First-principles data

1. Si2Ge3C7 [Cm, #8]: PET-MAD-S 1.6 (machine-learned potential) (remark: doubtful: the cell and its end members may not have kept one structure) enthalpy of mixing ΔH_mix from the Cm end members Si5C7 and Ge5C7 27.63 meV/atom